Formula & Symmetry & Method & Nearest neighbours (Y–S) [Å] & Nearest neighbours (Y–As) [Å] & Nearest neighbours (Y–Sb) [Å] \\
\hline
Y$_{4}$SbAsS$_{2}$ & P2/m & r²SCAN & 2.80 & 2.88 & 2.98 \\